DFT results

CdCs2Si in Cmcm, No. 63 by DFT (LDA) (remark: doubtful: it includes the strain energy of another functional's geometry) → formation energy from the elements -0.06 eV per atom
La5Si2O12 in C2/m, No. 12 by DFT-PBEsol → average volume per atom 14.1 Å3/atom
SnIn3Au2Co2 in Pmm2, No. 25 by DFT-PBEsol → formation energy from the elements -0.04 eV per atom
C3H7AsO2 in P-1, No. 2 by DD-PBE0 → calculated electronic band gap 7.43 eV